m-hafnia, Hg_{Hf}, net spin 1 μB at charge +1 and 0 μB at charge 0 by HISS (remark: such values missed their lab check) → free-to-bound emission linewidth at 0 K (electron capture in charge state +1) 0.47 eV
β-silicon nitride (space group P63/m), P_{Si}, net spin 1 μB at charge -2 and 0 μB at charge -3 by DFT-HSE06 (remark: it has rearranged away from the named sites; one charge is never the lowest (negative U); such values missed their lab check) → PL FWHM (0 K, hole capture, initial charge -3) 0.64 eV
4H-SiC (space group P63mc), Mn on Si's site, on the hexagonal site of Si, net spin 2 μB at charge +1 and 3 μB at charge 0 by DFT-HSE06 (remark: such values missed their lab check) → free-to-bound emission linewidth at 0 K (electron capture in charge state +1) 0.42 eV, PL FWHM (0 K, hole capture, initial charge 0) 0.37 eV